DFT results

formula	space group	case	theory	result
chalcopyrite silver gallium selenide	-	-	DFT (LDA)	median energy of the optical transitions 3.585 eV
CuPN2	I-42d	(001) biaxial strain, ε = -1.2%	DFT (r2SCAN)	median energy of the optical transitions 8.457 eV; energy relative to the unstrained cell 2.787 meV/atom; mean in-plane stress, positive in tension -3.635 GPa